YSc3AlN5 (yttrium scandium aluminum nitride) in R3m, rhombohedral; r2SCAN; ε(0) 45.4
ordered CuBr0.5I0.5 in R3m, rhombohedral; PET-OMat-S (machine-learned potential); volume 25.6 Å³ per atom
InGa2Al5N8 (indium gallium aluminum nitride) in P-42m, tetragonal, -1.5% biaxial strain in the (001) plane; PET-OMat-S (machine-learned potential); strain energy per atom 4.393 meV per atom; direction-averaged in-plane stress σip (positive for tension) -4.091 GPa
Ni3LaB4O12 in R32, rhombohedral; LDA (remark: doubtful: it includes the strain energy of another functional's geometry); heat of formation -2.10 eV per atom